| Formula | Symmetry | System | Theory | Result |
|---|---|---|---|---|
| hexagonal Sr3Co(CN)3 | No. 176 | nitrogen vacancy defect (VN) | r²SCAN with HSE06 band edges | number of unpaired electrons (q = +1) 0.00; number of unpaired electrons (q = 0) 1; number of unpaired electrons (q = -2) 1 |
| inverse spinel NiGa2O4(001) slab | No. 91 | outermost layer half a plane of Ga, subsurface NiGaO4, from the bulk band edges | HSE06 | ionization energy 6.91 eV |
| Ba2Ca(HPO4)2(H2PO4)2 | P21/c | (011) surface, ending in H (out of BaHO2) over BaO2 (out of BaHO2) and HO, from the bulk band edges | HSE06 | electron affinity 0.08 eV |
| orthorhombic Y3GaO(010) slab | No. 63 | outermost layer half a plane of O, subsurface Y | r2SCAN | vertical relaxation of surface oxygen (negative towards the centre of the slab) -0.46 Å |
| triclinic Ca2Fe(PO4)2·4H2O(001) slab | No. 2 | outermost layer O, subsurface OH, from the bulk band edges | r²SCAN+U | electron affinity 2.23 eV |
| LuBi(BO3)2 | R-3 | self-trapped electron | r2SCAN | energy gain upon self-trapping 1.15 eV; trap level below the conduction band edge 2.92 eV; energy cost of the lattice distortion 1.77 eV |
| tetragonal YCu2Si2 | No. 139 | neutral copper vacancy defect (VCu), at the Cu-rich extreme | r2SCAN | defect formation energy 1.28 eV |
| GdPdSb | P63mc | (10-12) surface, ending in Pd over Sb and, on the other side, ending in Sb over Gd2Pd | r2SCAN | mean E_surf 1.03 J m⁻²; mean tensile surface stress τ (in-plane average) 1.1 N/m |